Simulation summary

Within DFT (LDA), Ta3TiW2Pt2 (I4mm) (remark: doubtful: it includes the strain energy of another functional's geometry) is found to have a ΔE_f of -0.36 eV atom⁻¹. Within PET-OMat-S (machine-learned potential), ScPtCoCu (Pmmm) is found to have a softest optical mode frequency at q = 0 (negative if unstable) of 126.6 1/cm. Within DFT (PBEsol), FePt3Pd3 (Cm) (lattice parameters set to FeCo3Pd3 values) is found to have a magnetization M of 0.54 Bohr magnetons per atom. Within rSCAN, C6H8I2N2Ni (P2/c) (remark: doubtful) is found to have an orientationally averaged effective hole mass (harmonic average) of 4.085 m0. Pb3Nb2O8 (R-3m) (on the lattice of Ba3Nb2O8) was studied in DFT (LDA), where its calculated smallest valence-to-conduction band gap at the same k-point equals 3.152 eV. Within DFT (r2SCAN), Mn2Co2Al7 (C2/m) (biaxial ε_∥ = +1%, (001) plane) is found to have a magnetization M of 0.61 Bohr magnetons per atom. NiPt3 (Pm-3m) (lattice parameters set to NiCd3 values) was studied in PET-OMat-S (machine-learned potential), where its shear modulus (VRH average) equals 20.47 GPa, its polycrystalline Young's modulus (Hill) equals 54.52 GPa, its elastic tensor component C11 equals 81.47 GPa, its elastic tensor component C12 equals 40.21 GPa, its elastic tensor component C44 equals 20.36 GPa and its Poisson's ratio (Hill) equals 0.332. Cr2InTaO6 (R3) was studied in DFT (PBEsol), where its density of states N(E) averaged over approximately E_F ± 0.2 eV equals 0.358 states/eV per atom and its degree of spin polarisation around E_F equals 68.38 %. Within GAM, Pb2ZnWO6 (I4/m) (remark: doubtful) is found to have an orientationally averaged effective hole mass (harmonic average) of 1.065 m0. Within r²SCAN+D3(BJ), C2H6Mg (P21/c) is found to have a cell volume per atom of 8.3 Å^3/atom. Within DFT (r2SCAN), GaSeO (P1) is found to have a cell volume per atom of 16.8 Å^3/atom. Within DFT (r2SCAN), MgCrF5 (C2/c) (lattice parameters set to MnCrF5 values) (remark: doubtful) is found to have an average electron effective mass of 2.19 m0. Within rev-vdW-DF2, MnCoBi3 (Cmmm) is found to have a magnetization M of 0.78 Bohr magnetons per atom. Within DFT (PBEsol), WRu2Zn (P4/mmm) (lattice parameters set to WCo2Zn values) is found to have a mean nearest-neighbor separation of 2.499 Å and an avg. NN distance at the Ru site (12 neighbors) of 2.581 Å. Within hybrid DFT (HSE06), BaAl4O7 (C2/c) (+3.6% [001] uniaxial strain) is found to have a calculated smallest valence-to-conduction band gap at the same k-point of 5.590 eV, a total energy per atom referenced to zero strain of 9.045 meV per atom and a uniaxial stress (tension positive) of 5.954 GPa. Within DD-PBE0, Sr5Bi2OTe (P4/mmm) (at 3 GPa) is found to have a calculated energy band gap of 1.09 eV. Within vdW-DF-cx, LaFeIrGa2 (I-4m2) is found to have a density of states N(E) averaged over approximately E_F ± 0.2 eV of 0.916 states/eV per atom, a degree of spin polarisation around E_F of -33.07 % and a largest atomic spin magnetic moment of 2.332 Bohr magnetons. La3TaS7 (Cmcm) (+1% biaxial strain in the (001) plane) was studied in hybrid DFT (HSE06), where its cell volume per atom equals 24.5 Å^3/atom. Within HSE12s, ZrVCu2Ga4 (P4mm) (-3% uniaxial strain along [100]) is found to have a density of states N(E) averaged over approximately E_F ± 0.2 eV of 0.433 states/eV per atom. BaMn2Sn2 (I4/mmm) was studied in hybrid DFT (HSE06), where its cell volume per atom equals 27.4 Å^3/atom. BaSrLaBiO6 (Cm) was studied in vdW-DF-C09, where its calculated energy band gap equals 2.03 eV. C2H8N2 (P21/c) (pressure: 1 GPa) was studied in DFT (LDA) (remark: doubtful), where its orientationally averaged effective hole mass (harmonic average) equals 1.349 m0. Within SevenNet-0 (machine-learned potential), SiSn (Pnnm) is found to have a bulk modulus K of 52 GPa. Within PET-OMat-S (machine-learned potential), CrIr5 (P-62m) is found to have a ΔE_f of -0.12 eV atom⁻¹. Within MS0, NaCd2InSe4 (I-42m) is found to have a ΔE_f of -0.75 eV atom⁻¹. Within LAK, KCuBi2O2Se2 (P-4m2) (on the lattice of AgCuBi2O2Se2) (remark: doubtful) is found to have an orientationally averaged effective hole mass (harmonic average) of 0.959 m0. Na2LaSbTe3S (Pm) was studied in DFT (PBEsol), where its orientationally averaged effective hole mass (harmonic average) equals 0.460 m0. Experiment gives CoSi2 (Fm-3m) a Young's modulus of 160 GPa, a C11 of 225 GPa (single crystal, 298 K, ultrasonic) and a C12 of 138 GPa (single crystal, 298 K, ultrasonic). fluorite-type CoSi2 was studied in DFT (r2SCAN), where its density of states N(E) averaged over approximately E_F ± 0.2 eV equals 0.322 states/eV per atom, its average v_F equals 7.920 10⁵ m/s, its shear modulus (VRH average) equals 78.04 GPa, its polycrystalline Young's modulus (Hill) equals 207.1 GPa, its elastic tensor component C11 equals 270.2 GPa and its elastic tensor component C12 equals 164.1 GPa. TiRu7 (Fm-3m) (lattice parameters set to TiCo7 values) was studied in r²SCAN-L, where its calculated energy band gap equals 0.00 eV. beta-Al2TiO5 (Cmcm) (biaxial ε_∥ = -2.4%, (001) plane) was studied in SevenNet-0 (machine-learned potential), where its total energy per atom referenced to zero strain equals 13.86 meV per atom and its mean in-plane stress (negative in compression) equals -8.957 GPa. WSn2 (Fddd) was studied in SevenNet-0 (machine-learned potential), where its cell volume per atom equals 21.4 Å^3/atom. CSe2 (Cmce) was studied in r²SCAN+rVV10, where its calculated density equals 3.329 g/cc, its mean nearest-neighbor separation equals 1.694 Å, its a-axis length equals 6.563 Å, its unit-cell edge length b equals 5.806 Å, its c equals 8.900 Å and its shortest interatomic distance involving C equals 1.694 Å.